Simulation summary

amorphous InGaZnO₄ capped with amorphous SiO₂, In atom (bonded to 5 O at 1.98 to 2.42 Å; 4.8 Å from the defect's centre; 0.6 Å into the amorphous SiO2 from the interface) at an O vacancy with added S (charge +6; 2.8 Å into the amorphous InGaZnO4 from the interface) in a stack | PBEsol ΔSCF on HSE06 geometries (remark: atoms' shifts narrowly missed their lab check; one small model of the interface; includes a wider rearrangement of the stack; an unsure alignment; atoms move off their sites; the passivant doesn't stay bonded at the defect; includes this model's interface dipole) | In 3d CLS vs. mean BE inside defect-free a-InGaZnO₄: 1.19 eV | initial-state contribution to the In 3d core-level shift relative to the mean line position inside defect-free amorphous InGaZnO₄: 0.89 eV | total minus initial-state In 3d BE shift, both measured from the mean line inside the amorphous InGaZnO₄ with the defect absent: 0.30 eV
amorphous 3:1:2 indium-gallium-zinc oxide, In atom (with a share of the trapped electrons; neighbours O at 2.14, 2.14, 2.23, 2.56 and 2.62 Å; nearest metal In at 3.05 Å; 1.74 Å from the defect) at an O vacancy with one H 2.0 Å away (charge -1; as H on metal; the missing O was bonded to 3 In; the metals nearest to the vacant site are In at 1.7 Å, In at 1.7 Å, In at 2.2 Å, Ga at 3.6 Å and Ga at 3.6 Å) | LAK ΔSCF on r2SCAN geometries (remark: not checked against measurements; a learned potential made the glass; metals trap two of the electrons, and in HSE06 such forms are almost never as stable as charge +1; without the cell's charged background, about 0.2 eV higher per unit of positive charge) | In 3d core-level binding energy shift relative to the In average in the defect-free film: -0.51 eV
amorphous 2:1:2 indium-gallium-zinc oxide, In atom (with a share of the trapped electrons; neighbours O at 2.08, 2.13, 2.13 and 2.32 Å; H at 2.36 Å; nearest metal Ga at 2.78 Å; 2.23 Å from the defect) at an O vacancy with one H 2.2 Å away (charge -1; as H on metal; the missing O was bonded to 3 In and 1 Ga; the metals nearest to the vacant site are Ga at 1.6 Å, In at 2.2 Å, In at 2.5 Å, In at 2.5 Å and Ga at 3.4 Å) | r2SCAN ΔSCF (remark: not checked against measurements; a learned potential made the glass; it may ionize in a larger cell; metals trap two of the electrons, and in HSE06 such forms are almost never as stable as charge +1; without the cell's charged background, about 0.2 eV higher per unit of positive charge) | In 3d core-level binding energy shift relative to the In average in the defect-free film: -0.16 eV
amorphous In-Zn oxide (In:Zn = 1:3), In atom (with a share of the trapped electrons; neighbours O at 2.16, 2.21, 2.25 and 2.45 Å; nearest metal In at 2.89 Å; 2.93 Å from the defect) at interstitial H (charge -1; as a hydroxyl; nearest metals Zn at 2.4 Å, Zn at 2.9 Å, In at 2.9 Å, Zn at 2.9 Å and In at 3.0 Å) | r2SCAN ΔSCF (remark: not checked against measurements; a learned potential made the glass; it may ionize in a larger cell; metals trap two of the electrons, and in HSE06 such forms are almost never as stable as charge +1; includes a lasting rearrangement of the glass; without the cell's charged background, about 0.2 eV higher per unit of positive charge) | In 3d core-level binding energy shift relative to the In average in the defect-free film: -0.60 eV
amorphous InGaZnO₄, In atom (neighbours O at 2.06, 2.07, 2.16 and 2.21 Å; H at 1.84 Å; nearest metal In at 3.24 Å; 1.84 Å from the defect) at an O vacancy holding two H (charge 0; as one H on metal and a hydroxyl; the missing O was bonded to 3 In; nearest metals In at 2.0 Å, In at 2.2 Å, In at 2.3 Å, Zn at 3.0 Å and In at 3.2 Å) | LAK ΔSCF on r2SCAN geometries (remark: not checked against measurements; a learned potential made the glass; includes a lasting rearrangement of the glass) | In 3d core-level binding energy shift relative to the In average in the defect-free film: -0.04 eV
amorphous In-Ga-Zn oxide (In:Ga:Zn = 4:1:1), In atom (with a share of the trapped electrons; neighbours O at 2.05, 2.18 and 2.24 Å; nearest metal In at 2.69 Å; 2.12 Å from the defect) at an O vacancy holding one H (charge -1; as H on metal; the missing O was bonded to 4 In; nearest metals In at 1.8 Å, In at 2.1 Å, In at 2.5 Å, In at 2.5 Å and Ga at 3.4 Å) | LAK ΔSCF on r2SCAN geometries (remark: not checked against measurements; a learned potential made the glass; it may ionize in a larger cell; metals trap two of the electrons, and in HSE06 such forms are almost never as stable as charge +1; without the cell's charged background, about 0.2 eV higher per unit of positive charge) | In 3d core-level binding energy shift relative to the In average in the defect-free film: -0.23 eV
amorphous ternary oxide containing indium and gallium in a mole ratio of 3 to 1, In atom (with a share of the trapped electrons; neighbours O at 2.13, 2.18, 2.21 and 2.23 Å; nearest metal In at 2.81 Å; 3.61 Å from the defect) at an O vacancy holding one H (charge -1; as H on metal; the missing O was bonded to 4 In; nearest metals In at 2.0 Å, In at 2.3 Å, In at 2.3 Å, In at 2.3 Å and In at 3.6 Å) | LAK ΔSCF on r2SCAN geometries (remark: not checked against measurements; a learned potential made the glass; it may ionize in a larger cell; metals trap two of the electrons, and in HSE06 such forms are almost never as stable as charge +1; without the cell's charged background, about 0.2 eV higher per unit of positive charge) | In 3d core-level binding energy shift relative to the In average in the defect-free film: -0.66 eV
amorphous 5:1:3 indium-gallium-zinc oxide, In atom (with a share of the trapped electrons; neighbours O at 2.08, 2.10, 2.13 and 2.30 Å; nearest metal In at 2.94 Å; 3.59 Å from the defect) at interstitial H (charge -1; as a hydroxyl; nearest metals Zn at 2.3 Å, Zn at 2.4 Å, In at 2.5 Å, Zn at 2.7 Å and Ga at 2.8 Å) | r2SCAN ΔSCF (remark: not checked against measurements; a learned potential made the glass; the structure isn't a minimum in HSE06; it may ionize in a larger cell; metals trap two of the electrons, and in HSE06 such forms are almost never as stable as charge +1; includes a lasting rearrangement of the glass; without the cell's charged background, about 0.2 eV higher per unit of positive charge) | In 3d core-level binding energy shift relative to the In average in the defect-free film: -0.83 eV
amorphous ternary oxide containing indium and gallium in a mole ratio of 2 to 1, In atom (with a share of the trapped electrons; neighbours O at 2.05, 2.20, 2.28 and 2.52 Å; nearest metal In at 2.97 Å; 1.61 Å from the defect) at an O vacancy with one H 4.1 Å away (charge -1; as H on metal; the missing O was bonded to 1 In and 2 Ga; the metals nearest to the vacant site are In at 1.6 Å, In at 1.6 Å, In at 2.9 Å, In at 3.2 Å and Ga at 3.5 Å) | r2SCAN ΔSCF (remark: not checked against measurements; a learned potential made the glass; metals trap two of the electrons, and in HSE06 such forms are almost never as stable as charge +1; without the cell's charged background, about 0.2 eV higher per unit of positive charge) | In 3d core-level binding energy shift relative to the In average in the defect-free film: -0.24 eV
amorphous ternary oxide containing indium and zinc in a mole ratio of 5 to 1, In atom (neighbours O at 2.04, 2.08, 2.32, 2.38 and 2.52 Å; H at 1.87 Å; nearest metal In at 3.09 Å; 1.87 Å from the defect) at interstitial H (charge -1; as H on metal; nearest metals In at 1.9 Å, In at 1.9 Å, In at 2.3 Å, In at 3.0 Å and Zn at 3.6 Å) | LAK ΔSCF on r2SCAN geometries (remark: not checked against measurements; a learned potential made the glass; usually not the lowest form at this charge; without the cell's charged background, about 0.2 eV higher per unit of positive charge) | In 3d core-level binding energy shift relative to the In average in the defect-free film: -0.32 eV
amorphous ternary oxide containing indium and zinc in a mole ratio of 1 to 2, In atom (with a share of the trapped electrons; neighbours O at 2.14, 2.15 and 2.20 Å; nearest metal Zn at 2.58 Å; 1.81 Å from the defect) at an O vacancy (charge 0; the missing O was bonded to 2 In and 2 Zn; nearest metals In at 1.8 Å, Zn at 1.8 Å, Zn at 2.5 Å, In at 2.7 Å and Zn at 3.1 Å) | r2SCAN ΔSCF (remark: not checked against measurements; a learned potential made the glass) | In 3d core-level binding energy shift relative to the In average in the defect-free film: -0.25 eV
amorphous 2:3:1 indium-gallium-zinc oxide, In atom (with a share of the trapped electrons; neighbours O at 2.19, 2.20, 2.26, 2.28 and 2.44 Å; nearest metal Ga at 3.07 Å; 1.91 Å from the defect) at an O vacancy (charge 0; the missing O was bonded to 2 In and 2 Ga; nearest metals Ga at 1.7 Å, In at 1.9 Å, Ga at 2.6 Å, In at 2.7 Å and Ga at 3.6 Å) | LAK ΔSCF on r2SCAN geometries (remark: not checked against measurements; a learned potential made the glass) | In 3d core-level binding energy shift relative to the In average in the defect-free film: -0.25 eV
amorphous InGa₃Zn₂O₈ capped with amorphous Al₂O₃, In atom (bonded to 7 O at 2.19 to 2.47 Å; bonded to the added O; 5.4 Å into the amorphous InGa3Zn2O8 from the other interface) at interstitial O (charge -2; 6.5 Å into the amorphous InGa3Zn2O8 from the interface) in a stack | PBEsol ΔSCF on HSE06 geometries (remark: atoms' shifts narrowly missed their lab check; one small model of the interface; includes a wider rearrangement of the stack; atoms move off their sites) | ΔEB(In 3d) relative to the same atom in the defect-free system: -0.42 eV | contribution of initial-state effects to the indium 3d XPS shift compared with the same atom without the defect: -0.41 eV | final-state contribution to the In 3d core-level shift relative to the same atom without the defect: -0.01 eV
amorphous ternary oxide containing indium and gallium in a mole ratio of 1 to 2, In atom (neighbours O at 2.11, 2.17, 2.23, 2.27 and 2.35 Å; H at 1.85 Å; nearest metal Ga at 3.06 Å; 1.85 Å from the defect) at interstitial H (charge -1; as H on metal; nearest metals In at 1.8 Å, In at 2.0 Å, Ga at 2.7 Å, Ga at 2.9 Å and Ga at 3.0 Å) | HSE06 ΔSCF on r2SCAN geometries (remark: not checked against measurements; a learned potential made the glass; usually not the lowest form at this charge; without the cell's charged background, about 0.2 eV higher per unit of positive charge) | In 3d core-level binding energy shift relative to the In average in the defect-free film: -0.38 eV
amorphous In-Zn oxide (In:Zn = 2:1), In atom (neighbours O at 2.02, 2.27, 2.27 and 2.30 Å; H at 1.77 Å; nearest metal In at 3.01 Å; 1.77 Å from the defect) at an O vacancy holding one H (charge -1; as H on metal; the missing O was bonded to 3 In and 1 Zn; nearest metals In at 1.8 Å, In at 2.3 Å, Zn at 2.7 Å, In at 3.7 Å and In at 3.8 Å) | HSE06 ΔSCF on r2SCAN geometries (remark: not checked against measurements; a learned potential made the glass; it may ionize in a larger cell; metals trap two of the electrons, and in HSE06 such forms are almost never as stable as charge +1; without the cell's charged background, about 0.2 eV higher per unit of positive charge) | In 3d core-level binding energy shift relative to the In average in the defect-free film: 0.32 eV
amorphous ternary oxide containing indium and zinc in a mole ratio of 1 to 1, In atom (with a share of the trapped electrons; neighbours O at 2.13, 2.14, 2.19 and 2.33 Å; nearest metal In at 2.92 Å; 2.01 Å from the defect) at an O vacancy (charge 0; the missing O was bonded to 4 In; nearest metals In at 1.4 Å, In at 2.0 Å, In at 2.4 Å, In at 2.5 Å and Zn at 3.3 Å) | LAK ΔSCF on r2SCAN geometries (remark: not checked against measurements; a learned potential made the glass) | In 3d core-level binding energy shift relative to the In average in the defect-free film: 0.04 eV